DFT results

At the WC level, Sn4Sb2BrCl (P2/m) (remark: doubtful: it includes the strain energy of another functional's geometry) shows a ΔH<sub>mix</sub> relative to Sn<sub>2</sub>SbCl (R-3m) and Sn<sub>2</sub>SbBr (R-3m) of 2.906 meV per atom.